Relaxed structures from a DFT study of these cases:
- N on O's site with added F near the interface of amorphous SiO2 on amorphous InGaZnO4
- N on O's site near the interface of amorphous SiO2 on amorphous InGaZnO4

They can include metastable forms and reference structures, such as a clean host or a free molecule. Learned potentials proposed many of the starting structures, and made any amorphous part.

A periodic cell (FGa20In20NO149Si35Zn20, charge +4), relaxed in r2SCAN:
246
Lattice="11 0 0 0 11 0 0 0 26.3236" pbc="T T T"
O 6.932 4.58 0.025
Si 9.448 10.159 0.085
Zn 8.854 2.106 0.323
O 7.795 10.156 0.302
Zn 0.647 5.826 0.399
O 4.705 10.331 0.383
O 10.048 0.624 0.482
O 6.824 1.952 0.509
O 1.771 7.46 0.599
O 2.041 2.472 0.671
O 1.972 10.355 0.745
Ga 6.327 0.199 0.8
O 4.745 3.706 0.766
O 9.757 6.02 0.957
O 10.246 9.116 1.041
In 5.678 5.836 1.239
O 6.914 7.529 1.19
In 0.903 0.95 1.585
O 9.155 3.333 1.801
In 8.952 7.655 1.805
Ga 1.053 8.791 1.841
Zn 2.961 3.83 1.853
O 1.149 4.848 2.126
O 6.122 0.008 2.595
O 4.137 5.601 2.638
Zn 4.512 9.706 2.57
Ga 10.695 3.805 2.65
Zn 7.832 2.671 2.913
O 2.699 8.739 2.872
O 10.974 7.637 3.063
O 0.587 10.456 3.097
O 0.477 2.226 3.206
O 3.509 0.229 3.398
O 8.3 8.851 3.384
O 6.706 5.592 3.451
O 3.519 3.143 3.624
Zn 3.645 7.21 3.646
O 6.213 2.968 3.747
Zn 0.876 6.065 3.738
Ga 5.081 4.458 3.821
Zn 7.649 10.575 3.776
In 5.088 1.283 4.114
O 8.563 1.292 4.091
Zn 6.85 7.564 4.081
O 5.152 8.446 4.106
Ga 2.176 10.214 4.077
O 10.216 4.675 4.26
In 10.594 0.871 4.614
In 9.916 8.376 4.766
In 8.221 5.109 4.881
O 2.39 6.411 4.941
Ga 2.566 2.458 5.049
O 8.308 7.082 5.323
O 6.457 0.1 5.359
O 1.609 0.926 5.409
O 4.767 4.901 5.611
O 1.727 9.291 5.563
O 9.801 10.227 5.654
Zn 5.412 9.408 5.829
O 4.25 2.124 5.977
O 1.712 3.814 6.041
Zn 10.763 3.92 6.042
O 0.127 7.157 6.06
In 7.811 1.508 6.205
O 9.887 2.133 6.35
O 7.321 3.765 6.292
Ga 3.031 5.156 6.262
Ga 1.864 7.707 6.411
O 3.994 10.381 6.653
Ga 5.394 3.586 6.822
O 9.461 5.104 7.049
O 6.253 8.217 7.137
In 1.998 10.659 7.187
O 3.151 6.678 7.397
Ga 4.653 0.833 7.528
Ga 10.174 6.759 7.551
Zn 9.975 10.037 7.569
O 6.121 1.987 7.684
O 3.684 4.044 7.856
Ga 7.9 4.686 8
Zn 5.106 6.959 7.96
O 9.293 8.264 8.035
Zn 10.575 1.832 8.128
O 8.109 10.72 8.059
O 1.637 8.75 8.236
Ga 7.543 8.846 8.226
O 0.321 0.132 8.349
O 6.067 5.088 8.283
O 2.974 1.214 8.461
O 8.489 2.863 8.645
Ga 2.39 2.972 8.622
O 0.556 3.322 8.847
O 0.477 6.187 8.759
O 5.55 10.701 8.879
Ga 7.102 0.478 9.415
In 2.293 7.113 9.434
N 7.615 2.425 9.477
Zn 4.61 4.515 9.586
O 8.817 5.436 9.565
Ga 10.678 4.812 9.654
O 4.445 7.716 9.705
Zn 0.949 9.607 9.968
O 7.35 8.368 10.051
O 7.013 3.23 10.158
O 3.194 3.125 10.349
In 4.698 9.671 10.413
O 3.344 5.653 10.61
Ga 7.843 6.603 10.682
O 10.4 10.339 10.79
O 2.674 10.138 10.919
O 7.626 0.243 11.143
In 2.906 1.185 11.059
O 1.365 7.941 11.207
O 4.961 0.631 11.347
O 9.623 2.334 11.444
O 0.345 4.916 11.358
O 6.284 5.851 11.368
Ga 4.655 6.755 11.451
In 8.67 9.454 11.539
Zn 2.241 4.299 11.597
Ga 10.633 0.832 11.86
O 9.03 7.316 11.897
O 1.186 1.765 12.046
O 4.691 8.505 12.234
In 7.823 2.007 12.331
In 0.149 6.816 12.5
Zn 10.327 3.776 12.634
F 8.057 4.185 12.602
O 5.875 2.585 12.837
Si 5.046 1.158 12.91
In 2.567 8.915 12.939
O 4.32 5.759 13.119
O 3.514 1.417 13.254
In 6.098 4.664 13.274
O 9.818 10.898 13.305
O 7.591 9.335 13.402
O 2.253 4.23 13.549
O 2.053 6.904 13.623
O 5.831 0.057 13.779
O 10.175 5.426 13.754
O 10.449 8.356 13.809
Ga 5.712 9.021 13.786
O 1.306 10.276 13.841
Zn 8.559 7.71 13.903
In 1.79 2.139 14.147
Si 2.964 5.624 14.066
O 10.719 2.59 14.177
Si 10.784 9.89 14.198
O 8.188 1.828 14.401
O 6.415 7.385 14.438
Zn 7.702 10.956 14.511
O 4.022 9.149 14.662
Si 9.466 2.462 15.207
O 6.437 4.895 15.235
Si 9.753 5.365 15.314
O 8.555 6.501 15.504
O 3.395 5.603 15.611
Si 6.867 6.374 15.636
O 9.104 3.948 15.709
O 10.297 10.047 15.744
O 2.174 2.008 16.081
O 0.04 5.688 16.197
Si 4.051 9.606 16.244
O 5.451 10.432 16.394
O 9.838 1.524 16.456
O 7.924 10.769 16.567
O 2.776 10.48 16.65
Si 9.558 10.979 16.828
O 4.426 3.659 17.041
Si 3.53 4.994 17.124
O 6.493 6.923 17.085
O 4.229 8.331 17.193
Si 2.482 0.978 17.255
Si 6.506 0.126 17.391
O 6.278 1.721 17.435
O 2.028 4.757 17.677
Si 0.563 5.443 17.707
Si 4.961 2.5 18.029
Si 5.199 7.315 17.992
O 3.791 1.391 18.134
O 4.3 5.985 18.154
O 1.243 0.908 18.269
O 9.954 10.665 18.336
O 0.617 6.919 18.359
O 10.525 4.49 18.491
O 6.556 10.481 18.855
Si 10.941 0.685 19.167
O 5.819 7.988 19.337
O 10.064 2.022 19.372
O 5.372 3.116 19.463
O 2.637 8.018 19.669
Si 10.344 3.548 19.793
Si 1.167 7.35 19.803
Si 5.898 9.503 19.97
O 4.36 9.886 20.289
O 3.178 4.116 20.503
O 0.203 8.438 20.51
O 0.374 0.067 20.573
O 0.705 3.518 20.659
Si 4.752 3.884 20.734
O 9.098 4.108 20.681
O 1.292 6.041 20.731
O 5.409 5.357 20.934
Si 3.373 8.768 20.905
Si 1.79 4.577 21.167
Si 0.69 9.721 21.385
O 6.669 9.656 21.371
O 4.134 7.638 21.796
O 2.252 9.538 21.77
O 4.975 3.02 22.086
Si 5.102 6.393 22.137
Si 8.843 3.964 22.264
O 7.559 3.053 22.592
O 6.524 6.988 22.586
O 1.959 4.648 22.779
O 8.958 8.067 22.845
O 10.915 9.818 22.775
Si 6.785 10.379 22.834
O 6.093 0.838 22.887
O 10.233 3.416 22.892
Si 6.131 2.435 23.043
O 8.623 5.41 23.021
O 8.385 10.648 23.003
Si 7.965 6.879 23.256
O 4.439 5.523 23.361
Si 9.472 9.522 23.361
Si 3.011 5.008 23.94
O 6.197 9.493 24.045
Si 10.667 3.421 24.443
O 5.818 2.846 24.601
O 0.814 2.299 24.698
O 3.089 3.64 24.841
O 2.506 6.268 24.854
O 7.785 6.924 24.885
O 9.686 9.556 24.957
O 9.197 3.15 25.149
O -0.001 4.874 25.115
O 3.05 0.867 25.181
O 3.049 9.024 25.15
Si 2.295 2.326 25.378
In 8.81 5.211 25.661
In 6.356 8.352 25.674
Si 2.983 7.511 25.793
Si 3.187 10.434 25.966
Si 5.981 3.253 26.152
O 4.534 7.224 26.277

A periodic cell (FGa20In20NO149Si35Zn20, charge +2, net moment 2 μB), relaxed in r2SCAN:
246
Lattice="11 0 0 0 11 0 0 0 26.3236" pbc="T T T"
O 6.951 4.573 0.036
Si 9.462 10.148 0.096
O 7.808 10.151 0.288
O 4.774 10.321 0.276
Zn 8.873 2.117 0.357
Zn 0.652 5.824 0.448
O 10.065 0.62 0.462
O 6.833 1.942 0.469
O 2.075 2.474 0.647
O 1.774 7.471 0.596
O 4.736 3.716 0.709
O 2.037 10.364 0.727
Ga 6.345 0.201 0.81
O 9.759 6.057 0.931
O 10.248 9.114 1.064
O 6.927 7.519 1.184
In 5.699 5.831 1.261
In 0.941 0.932 1.559
O 9.174 3.362 1.808
In 8.953 7.651 1.845
Zn 2.968 3.831 1.867
Ga 1.071 8.775 1.893
O 1.152 4.845 2.146
O 4.163 5.589 2.644
Zn 4.562 9.651 2.643
O 6.142 10.938 2.587
Ga 10.711 3.79 2.694
O 2.732 8.718 2.885
Zn 7.884 2.686 2.963
O 10.984 7.605 3.078
O 0.64 10.426 3.061
O 0.489 2.19 3.158
O 3.569 0.191 3.405
O 8.292 8.8 3.432
O 6.742 5.568 3.529
O 6.166 2.942 3.552
O 3.518 3.136 3.611
Zn 3.637 7.177 3.684
Ga 5.102 4.441 3.837
Zn 0.831 6.017 3.839
Zn 7.672 10.546 3.803
In 5.135 1.271 4.132
O 8.588 1.253 4.05
O 5.169 8.391 4.137
Ga 2.208 10.223 4.108
Zn 6.868 7.508 4.196
O 10.238 4.647 4.307
In 10.621 0.859 4.594
In 9.944 8.341 4.796
Ga 2.603 2.442 5.05
In 8.242 5.056 5.029
O 2.38 6.408 4.971
O 1.665 0.875 5.339
O 6.484 0.099 5.365
O 8.358 7.048 5.391
O 4.753 4.875 5.62
O 1.675 9.254 5.551
O 9.829 10.203 5.622
Zn 5.383 9.424 5.827
O 4.279 2.107 5.957
O 1.711 3.804 5.964
O 0.099 7.085 6.104
O 7.283 3.571 6.201
Zn 10.775 3.842 6.17
In 7.919 1.447 6.273
O 10.01 2.046 6.284
Ga 3.017 5.127 6.281
Ga 1.826 7.692 6.459
O 3.951 10.358 6.647
Ga 5.402 3.564 6.848
O 9.358 4.989 7.094
O 6.214 8.212 7.102
In 1.933 10.663 7.175
O 3.134 6.647 7.425
Ga 10.026 6.702 7.542
Ga 4.609 0.789 7.567
Zn 9.941 10.023 7.55
O 6.011 1.982 7.795
O 3.583 3.991 7.848
O 8.077 10.763 7.93
Zn 5.138 6.917 7.963
O 9.208 8.264 8.014
Ga 7.921 4.196 8.161
O 6.103 4.96 8.202
O 1.621 8.747 8.222
Ga 7.452 8.967 8.183
Zn 10.293 1.788 8.308
O 0.261 0.126 8.379
O 2.917 1.183 8.393
O 8.452 2.401 8.505
Ga 2.267 2.902 8.61
O 0.451 3.346 8.693
O 0.36 6.225 8.792
O 5.647 10.765 8.892
Ga 7.152 1.005 9.145
In 2.252 7.108 9.431
Zn 4.512 4.561 9.472
O 8.763 5.211 9.636
Ga 10.652 4.768 9.651
O 4.444 7.727 9.685
O 7.293 8.336 9.97
Zn 0.975 9.689 9.954
N 6.637 2.923 10.332
O 2.846 3.048 10.364
In 4.797 9.714 10.385
O 5.477 3.268 10.575
O 3.341 5.654 10.601
Ga 7.878 6.567 10.62
O 7.723 0.415 10.833
O 2.732 10.162 10.882
O 10.464 10.314 10.941
In 2.957 1.189 11.217
O 1.387 7.971 11.192
O 0.343 4.952 11.349
In 8.579 9.524 11.251
O 6.334 5.946 11.417
Ga 4.682 6.78 11.406
O 4.987 0.584 11.543
O 9.764 2.349 11.499
Zn 2.213 4.34 11.608
O 9.078 7.37 11.765
Ga 10.648 0.807 12.013
In 7.829 2.121 12.098
O 4.713 8.536 12.206
O 1.242 1.621 12.262
F 8.076 4.258 12.55
In 0.127 6.865 12.46
Zn 10.361 3.812 12.656
In 2.601 8.905 12.873
O 5.962 2.567 13.048
Si 5.111 1.172 13.08
O 4.349 5.814 13.112
O 7.58 9.427 13.111
In 6.109 4.665 13.233
O 3.588 1.466 13.439
O 9.877 10.924 13.504
O 2.301 4.25 13.557
O 2.053 6.914 13.601
O 10.166 5.468 13.731
Zn 8.515 7.793 13.74
Ga 5.735 9.121 13.734
O 10.406 8.32 13.862
O 1.347 10.146 13.906
O 5.895 0.064 13.953
Si 2.99 5.66 14.045
O 8.268 1.911 14.248
In 1.829 2.202 14.241
O 10.793 2.719 14.249
Zn 7.884 0.013 14.3
Si 10.826 9.822 14.286
O 6.55 7.59 14.466
O 4.035 9.153 14.639
Si 9.472 2.512 15.163
O 6.419 5.047 15.18
Si 9.75 5.4 15.288
O 8.597 6.563 15.497
O 3.411 5.627 15.6
Si 6.927 6.487 15.611
O 9.08 3.99 15.701
O 10.388 9.993 15.852
O 2.083 2 16.194
O 0.06 5.679 16.169
Si 4.037 9.577 16.221
O 9.81 1.527 16.399
O 5.429 10.377 16.455
O 7.933 10.76 16.482
O 2.779 10.466 16.659
Si 9.553 10.985 16.801
O 4.423 3.636 17.003
Si 3.561 4.998 17.095
O 6.524 6.994 17.072
O 4.178 8.277 17.155
Si 6.538 0.108 17.336
Si 2.471 0.938 17.307
O 6.275 1.702 17.389
O 2.06 4.779 17.668
Si 0.593 5.464 17.671
Si 4.967 2.483 17.995
Si 5.207 7.325 17.958
O 4.363 5.958 18.134
O 3.795 1.384 18.156
O 0.662 6.949 18.31
O 9.882 10.722 18.342
O 1.273 0.795 18.373
O 10.556 4.541 18.495
O 6.63 10.498 18.825
Si 10.904 0.682 19.187
O 10.095 2.067 19.347
O 5.809 8.018 19.307
O 5.397 3.123 19.419
O 2.68 8.066 19.622
Si 1.222 7.373 19.75
Si 10.37 3.586 19.781
Si 5.943 9.533 19.93
O 4.409 9.934 20.27
O 3.199 4.067 20.501
O 0.245 8.436 20.477
O 0.236 0.064 20.627
O 0.721 3.548 20.66
Si 4.782 3.874 20.702
O 9.128 4.138 20.683
O 1.379 6.058 20.664
O 5.396 5.368 20.896
Si 3.407 8.817 20.863
Si 1.827 4.593 21.144
O 6.717 9.67 21.333
Si 0.689 9.718 21.375
O 2.273 9.604 21.698
O 4.146 7.671 21.761
O 5.04 3.01 22.048
Si 5.104 6.411 22.098
Si 8.875 3.971 22.267
O 6.542 6.982 22.525
O 7.61 3.028 22.569
O 1.971 4.699 22.754
O 10.97 9.724 22.799
Si 6.842 10.366 22.81
O 6.149 0.827 22.892
O 10.263 3.437 22.901
O 8.972 8.041 22.855
Si 6.178 2.428 23.03
O 8.617 5.403 23.032
O 8.447 10.628 22.974
O 4.446 5.544 23.325
Si 7.951 6.873 23.259
Si 9.507 9.486 23.374
Si 3.025 5.026 23.924
O 6.269 9.444 23.994
Si 10.685 3.427 24.46
O 5.854 2.873 24.571
O 0.834 2.301 24.686
O 3.105 3.637 24.786
O 2.53 6.274 24.852
O 7.742 6.91 24.877
O 9.705 9.536 24.967
O 3.076 0.871 25.143
O 0.022 4.875 25.132
O 3.064 9.019 25.126
O 9.215 3.146 25.158
Si 2.322 2.329 25.358
In 8.815 5.216 25.667
In 6.346 8.383 25.697
Si 2.991 7.518 25.8
Si 3.23 10.437 25.936
Si 5.995 3.253 26.139
O 4.539 7.231 26.288

A periodic cell (FGa20In20NO149Si35Zn20), relaxed in r2SCAN:
246
Lattice="11 0 0 0 11 0 0 0 26.3236" pbc="T T T"
O 6.924 4.562 0.024
Si 9.447 10.175 0.098
O 4.808 10.326 0.173
O 7.796 10.158 0.276
O 6.799 1.932 0.423
O 10.038 0.648 0.474
Zn 8.83 2.155 0.468
Zn 0.643 5.828 0.461
O 2.072 2.47 0.634
O 4.679 3.732 0.638
O 1.767 7.483 0.591
O 2.064 10.383 0.714
Ga 6.329 0.207 0.822
O 9.754 6.1 0.896
O 10.244 9.13 1.044
O 6.935 7.524 1.179
In 5.737 5.819 1.316
In 0.937 0.931 1.554
O 9.097 3.43 1.876
Zn 2.945 3.863 1.86
In 8.957 7.671 1.852
Ga 1.074 8.775 1.915
O 1.117 4.849 2.131
O 4.142 5.595 2.622
O 6.128 10.874 2.579
Ga 10.676 3.806 2.716
Zn 4.572 9.625 2.738
O 2.742 8.717 2.89
O 0.646 10.416 3.037
O 0.44 2.186 3.127
Zn 7.82 2.784 3.119
O 10.974 7.608 3.071
O 5.979 2.906 3.212
O 3.574 0.21 3.401
O 8.274 8.8 3.432
O 6.731 5.532 3.494
O 3.408 3.229 3.631
Zn 3.613 7.152 3.701
Ga 5.079 4.421 3.824
Zn 7.679 10.555 3.821
Zn 0.782 6.008 3.897
O 8.571 1.261 4.012
In 5.161 1.273 4.142
Ga 2.201 10.26 4.107
Zn 6.854 7.448 4.172
O 5.159 8.348 4.185
O 10.264 4.661 4.331
In 10.576 0.901 4.604
In 9.925 8.353 4.795
O 2.365 6.376 4.981
Ga 2.583 2.453 5.06
In 8.288 5.049 5.213
O 1.635 0.881 5.308
O 6.482 0.087 5.36
O 8.335 7.062 5.385
O 1.708 9.261 5.538
O 4.758 4.908 5.607
O 9.829 10.213 5.604
O 7.151 3.414 5.759
O 4.267 2.132 5.907
Zn 5.394 9.414 5.865
O 1.715 3.768 6.07
O 0.106 7.14 6.085
O 9.98 2.041 6.31
Zn 10.774 3.844 6.287
Ga 3.031 5.117 6.315
In 7.877 1.47 6.383
Ga 1.841 7.701 6.455
O 3.958 10.395 6.623
Ga 5.514 3.629 6.794
O 9.417 5.001 7.092
O 6.2 8.221 7.164
In 1.929 10.675 7.156
O 3.151 6.668 7.415
Ga 4.59 0.864 7.51
Ga 10.022 6.697 7.51
Zn 9.9 10.073 7.543
O 6.03 2.032 7.695
O 3.603 4.02 7.872
Zn 5.18 6.851 8.006
O 9.227 8.274 7.998
O 8.034 10.787 7.952
O 6.112 4.938 8.207
O 1.656 8.77 8.216
Ga 7.486 8.994 8.175
O 2.887 1.232 8.308
O 0.257 0.139 8.359
Zn 10.252 1.788 8.355
O 8.429 2.394 8.543
Ga 2.235 2.936 8.536
O 0.421 3.36 8.687
O 0.379 6.263 8.773
O 5.549 10.933 8.935
Ga 7.587 4.013 9.051
Ga 6.986 1.165 9.321
In 2.274 7.119 9.417
Zn 4.478 4.349 9.588
Ga 10.667 4.809 9.618
O 8.798 5.298 9.732
O 4.462 7.752 9.675
Zn 1.026 9.727 9.925
O 7.324 8.422 9.975
O 2.807 3.045 10.319
N 6.717 2.949 10.373
In 4.83 9.728 10.374
O 3.328 5.677 10.59
Ga 7.925 6.708 10.645
O 7.747 0.385 10.872
O 5.491 3.518 10.945
O 2.765 10.208 10.865
O 10.54 10.344 10.936
In 3.045 1.23 11.232
O 1.423 7.997 11.192
O 0.354 4.977 11.329
In 8.648 9.577 11.258
O 6.397 6.112 11.425
Ga 4.686 6.797 11.372
O 9.829 2.349 11.499
O 5.034 0.559 11.603
Zn 2.211 4.357 11.581
O 9.159 7.453 11.773
Ga 10.708 0.822 12.02
In 7.843 2.168 12.03
O 4.709 8.557 12.197
O 1.311 1.613 12.28
In 0.166 6.879 12.458
Zn 10.363 3.823 12.638
F 8.139 4.296 12.58
In 2.619 8.923 12.847
In 6.041 4.542 12.954
Si 5.165 1.133 13.145
O 4.359 5.85 13.074
O 7.604 9.406 13.098
O 6.072 2.456 13.239
O 3.637 1.45 13.483
O 2.347 4.253 13.535
O 9.927 10.886 13.481
O 2.066 6.924 13.611
O 10.221 5.463 13.723
Ga 5.738 9.102 13.72
Zn 8.536 7.81 13.759
O 10.443 8.293 13.917
O 1.385 10.128 13.941
Si 3.024 5.675 14.015
O 5.903 10.988 14.019
Zn 7.905 0.012 14.22
O 8.368 1.865 14.212
In 1.88 2.22 14.237
O 10.852 2.743 14.264
Si 10.861 9.805 14.297
O 6.541 7.641 14.516
O 4.024 9.144 14.641
O 6.386 5.011 14.928
Si 9.518 2.497 15.147
Si 9.734 5.378 15.252
O 8.556 6.513 15.432
Si 6.875 6.396 15.499
O 3.419 5.624 15.587
O 9.084 3.966 15.683
O 10.407 10.001 15.861
O 2.088 1.952 16.196
O 0.014 5.681 16.174
Si 4.042 9.546 16.216
O 9.84 1.534 16.413
O 5.414 10.362 16.499
O 7.943 10.766 16.485
O 2.783 10.416 16.709
Si 9.559 10.993 16.793
O 4.414 3.627 16.994
O 6.479 6.779 17.017
Si 3.541 4.984 17.074
O 4.207 8.225 17.119
Si 6.549 0.102 17.327
Si 2.477 0.904 17.314
O 6.276 1.696 17.386
O 2.033 4.75 17.632
Si 0.572 5.447 17.653
Si 5.219 7.252 17.911
Si 4.964 2.472 17.979
O 3.797 1.372 18.161
O 4.304 5.936 18.156
O 0.655 6.935 18.291
O 9.886 10.72 18.339
O 1.286 0.784 18.398
O 10.551 4.533 18.512
O 6.661 10.496 18.822
Si 10.905 0.67 19.188
O 5.858 7.987 19.232
O 10.098 2.057 19.364
O 5.393 3.117 19.404
O 2.677 8.051 19.589
Si 1.221 7.359 19.723
Si 10.368 3.577 19.795
Si 5.965 9.494 19.883
O 4.425 9.89 20.212
O 3.193 4.051 20.502
O 0.248 8.422 20.456
O 0.226 0.047 20.633
O 1.378 6.046 20.637
O 0.715 3.54 20.68
Si 4.777 3.854 20.692
O 9.129 4.128 20.699
Si 3.415 8.794 20.824
O 5.398 5.343 20.889
Si 1.825 4.591 21.143
O 6.711 9.63 21.303
Si 0.695 9.698 21.362
O 4.152 7.649 21.722
O 2.287 9.592 21.66
O 5.034 2.975 22.025
Si 5.108 6.393 22.087
Si 8.865 3.961 22.282
O 6.547 6.963 22.501
O 7.597 3.014 22.559
O 1.963 4.734 22.745
O 10.987 9.678 22.792
Si 6.858 10.337 22.775
O 6.161 0.801 22.87
O 10.238 3.414 22.93
O 8.979 8.022 22.877
O 8.467 10.608 22.898
Si 6.169 2.404 23.022
O 8.604 5.393 23.038
O 4.441 5.537 23.312
Si 7.938 6.865 23.276
Si 9.514 9.479 23.366
Si 3.018 5.03 23.925
O 6.32 9.401 23.959
O 5.832 2.87 24.544
Si 10.663 3.409 24.493
O 0.819 2.284 24.685
O 3.081 3.624 24.747
O 2.537 6.276 24.855
O 7.711 6.9 24.882
O 9.703 9.597 24.952
O 3.069 0.871 25.107
O 0.016 4.863 25.136
O 3.055 9.016 25.109
O 9.208 3.128 25.21
Si 2.312 2.321 25.351
In 8.792 5.205 25.692
In 6.322 8.407 25.717
Si 2.994 7.524 25.81
Si 3.241 10.441 25.912
Si 5.957 3.248 26.124
O 4.538 7.241 26.296

A periodic cell (FGa20In20NO149Si35Zn20, charge +1, net moment 1 μB), relaxed in r2SCAN:
246
Lattice="11 0 0 0 11 0 0 0 26.3236" pbc="T T T"
O 6.926 4.554 0.012
Si 9.436 10.165 0.11
O 4.772 10.298 0.187
O 7.782 10.142 0.274
O 6.783 1.921 0.402
O 10.018 0.638 0.509
Zn 8.817 2.159 0.486
Zn 0.614 5.8 0.464
O 2.058 2.46 0.645
O 4.678 3.748 0.631
O 1.732 7.459 0.587
O 2.034 10.36 0.726
Ga 6.307 0.199 0.781
O 9.723 6.066 0.897
O 10.212 9.115 1.074
In 5.66 5.81 1.225
O 6.876 7.511 1.179
In 0.924 0.918 1.565
In 8.909 7.637 1.829
O 9.086 3.395 1.932
Zn 2.918 3.833 1.87
Ga 1.044 8.75 1.908
O 1.091 4.83 2.157
O 6.108 10.858 2.542
O 4.128 5.567 2.606
Zn 4.559 9.582 2.687
Ga 10.664 3.778 2.755
O 2.716 8.672 2.886
O 10.955 7.584 3.081
O 0.64 10.399 3.062
O 0.448 2.167 3.158
Zn 7.812 2.74 3.164
O 5.967 2.869 3.159
O 3.567 0.151 3.394
O 8.252 8.738 3.438
O 6.739 5.503 3.537
O 3.398 3.163 3.633
Zn 3.601 7.116 3.703
Zn 7.654 10.501 3.726
Ga 5.086 4.393 3.766
Zn 0.784 5.998 3.876
O 8.602 1.179 4.001
In 5.131 1.251 4.093
Ga 2.206 10.196 4.106
Zn 6.836 7.418 4.193
O 5.14 8.321 4.168
O 10.261 4.628 4.396
In 10.627 0.838 4.607
In 9.907 8.309 4.802
O 2.348 6.338 4.992
Ga 2.615 2.431 5.104
In 8.215 5.035 5.191
O 6.466 0.044 5.295
O 1.669 0.861 5.338
O 8.336 7.03 5.421
O 4.732 4.842 5.529
O 1.723 9.235 5.564
O 9.838 10.176 5.616
O 7.204 3.286 5.653
Zn 5.373 9.399 5.831
O 4.329 2.106 5.925
O 0.089 7.082 6.11
In 7.932 1.348 6.186
O 1.757 3.71 6.204
Zn 10.773 3.812 6.231
O 9.983 2.015 6.326
Ga 3.068 5.112 6.315
Ga 1.827 7.668 6.471
Ga 5.569 3.603 6.722
O 3.988 10.395 6.651
O 6.239 8.26 7.128
O 9.342 4.931 7.18
In 1.984 10.667 7.181
O 3.187 6.666 7.409
Ga 4.657 0.857 7.528
Zn 10.019 10.008 7.543
O 6.432 5.112 7.634
Ga 10.038 6.667 7.562
O 6.114 2.026 7.741
O 3.748 4.04 7.868
Zn 5.268 6.825 7.928
O 8.136 10.803 7.88
O 9.251 8.263 8.005
O 1.644 8.754 8.222
Ga 7.512 8.993 8.166
O 0.297 0.166 8.334
O 2.959 1.245 8.347
Zn 10.275 1.815 8.364
Ga 2.322 2.967 8.501
Ga 7.889 4.282 8.511
O 8.458 2.501 8.71
O 0.502 3.332 8.784
O 0.443 6.222 8.758
O 5.673 10.848 8.869
Ga 7.211 1.017 9.086
In 2.348 7.143 9.425
Zn 4.453 4.389 9.646
Ga 10.74 4.805 9.682
O 8.866 5.367 9.742
O 4.543 7.736 9.661
O 6.314 4.053 9.874
O 7.37 8.491 9.98
Zn 1.029 9.722 9.954
O 3.027 3.099 10.309
In 4.886 9.752 10.367
O 3.383 5.697 10.643
Ga 7.965 6.753 10.68
O 7.724 0.507 10.797
O 2.803 10.208 10.816
O 10.521 10.462 10.854
N 6.309 3.536 11.111
In 3.019 1.217 11.184
O 1.451 8.029 11.182
In 8.664 9.666 11.28
O 0.416 4.996 11.373
Ga 4.745 6.838 11.41
O 5.06 0.664 11.541
O 9.749 2.437 11.495
Zn 2.246 4.324 11.608
O 6.477 6.265 11.59
O 9.215 7.525 11.767
Ga 10.686 0.933 11.97
In 7.765 2.242 12.028
O 1.286 1.782 12.154
O 4.713 8.61 12.197
In 0.199 6.922 12.468
Zn 10.338 3.879 12.661
F 8.202 4.335 12.752
In 2.639 8.955 12.878
Si 5.113 1.145 13.132
In 6.095 4.623 13.119
O 4.392 5.906 13.121
O 7.608 9.457 13.08
O 5.948 2.494 13.338
O 3.545 1.308 13.424
O 9.905 10.936 13.389
O 2.401 4.265 13.553
O 2.085 6.951 13.608
O 10.278 5.525 13.743
Ga 5.737 9.113 13.736
Zn 8.565 7.863 13.754
O 10.472 8.362 13.899
O 1.374 10.236 13.852
Si 3.043 5.705 14.036
O 5.87 10.991 13.976
Zn 7.863 0.052 14.239
O 8.331 1.898 14.194
In 1.869 2.229 14.204
O 10.833 2.724 14.23
Si 10.856 9.891 14.238
O 6.601 7.704 14.547
O 4.019 9.125 14.661
Si 9.493 2.532 15.124
O 6.399 5.094 15.074
Si 9.773 5.426 15.265
O 8.609 6.575 15.458
O 9.095 4.013 15.644
O 3.414 5.666 15.608
Si 6.934 6.49 15.576
O 10.406 10.102 15.796
O 2.1 1.976 16.16
O 0.054 5.687 16.192
Si 4.038 9.566 16.233
O 9.792 1.592 16.41
O 5.407 10.401 16.468
O 7.931 10.784 16.47
O 2.771 10.439 16.694
Si 9.547 0.041 16.773
O 4.421 3.645 16.984
Si 3.563 5.01 17.087
O 6.546 6.917 17.077
O 4.22 8.271 17.168
Si 6.539 0.117 17.326
Si 2.474 0.935 17.293
O 6.281 1.713 17.39
O 2.063 4.779 17.668
Si 0.595 5.46 17.68
Si 4.965 2.491 17.974
Si 5.24 7.298 17.953
O 3.795 1.392 18.141
O 4.36 5.953 18.148
O 0.66 6.949 18.314
O 9.891 10.741 18.307
O 1.272 0.838 18.366
O 10.564 4.539 18.517
O 6.636 10.495 18.813
Si 10.902 0.692 19.17
O 5.842 8.001 19.302
O 10.077 2.066 19.366
O 5.39 3.138 19.399
O 2.679 8.054 19.627
Si 10.36 3.584 19.799
Si 1.219 7.366 19.752
Si 5.956 9.52 19.913
O 4.42 9.914 20.257
O 3.18 4.059 20.48
O 0.243 8.428 20.482
O 0.237 0.055 20.603
O 0.705 3.532 20.686
Si 4.763 3.87 20.683
O 9.127 4.15 20.704
O 1.362 6.046 20.658
O 5.373 5.361 20.898
Si 3.41 8.811 20.86
Si 1.816 4.584 21.14
O 6.728 9.668 21.317
Si 0.689 9.718 21.366
O 2.275 9.609 21.686
O 4.141 7.668 21.768
O 5.012 2.988 22.017
Si 5.095 6.403 22.104
Si 8.856 3.974 22.284
O 6.542 6.966 22.509
O 7.576 3.045 22.559
O 1.966 4.702 22.743
O 10.966 9.729 22.789
Si 6.843 10.361 22.795
O 6.145 0.821 22.877
O 10.219 3.406 22.938
O 8.97 8.045 22.886
Si 6.15 2.424 23.011
O 8.445 10.631 22.963
O 8.611 5.405 23.063
O 4.435 5.539 23.333
Si 7.935 6.882 23.276
Si 9.509 9.5 23.383
Si 3.008 5.017 23.924
O 6.273 9.423 23.965
O 5.806 2.884 24.535
Si 10.649 3.392 24.497
O 0.803 2.268 24.697
O 3.066 3.618 24.764
O 2.499 6.262 24.843
O 7.702 6.918 24.886
O 9.724 9.588 24.971
O 3.049 0.86 25.125
O 0.003 4.848 25.138
O 3.01 9.006 25.106
O 9.198 3.113 25.225
Si 2.296 2.313 25.357
In 8.782 5.205 25.649
In 6.296 8.403 25.702
Si 2.948 7.51 25.792
Si 3.207 10.423 25.915
Si 5.953 3.246 26.109
O 4.498 7.232 26.271
